According to r2SCAN+rVV10, Sr2Ag2SeSF2 in P4mm has a bulk modulus K of 66 GPa.